formula & space group & experiment & theory & formation energy [eV per atom] \\
\hline
Al$_{2}$ZrS$_{5}$ & No. 12 & - & r²SCAN+rVV10 & -1.44 \\
NiIn$_{4}$C$_{2}$ & No. 147 & - & r²SCAN & -0.06 \\
PtIn$_{2}$Te$_{5}$ & No. 147 & - & r²SCAN+rVV10 & -0.37 \\
CuInO & No. 147 & - & r²SCAN & -0.90 \\
SrSn2As2 & R-3m & - & GGA-PBEsol & -0.56 \\
Li$_{9}$Fe$_{6}$Cr(PO$_{4}$)$_{8}$ & No. 6 & - & r²SCAN+U & -2.41 \\
Mn$_{2}$CoPt & No. 123 & - & r²SCAN & -0.41 \\
MgMn$_{4}$Ge$_{3}$ & No. 162 & - & r²SCAN & -0.11 \\
BiPO$_{4}$ (bismuth(III) phosphate) & No. 63 & BiPO4 (monoclinic, P21/c): formation enthalpy = -1173 kJ/mol & r²SCAN & -2.02 \\
Be3Sb2P4 & I-4m2 & - & r²SCAN+rVV10 & -0.17 \\
Ta$_{3}$C & No. 2 & - & r²SCAN & -0.48 \\
BaZnSb2O5 & Pbcm & - & r²SCAN & -1.83 \\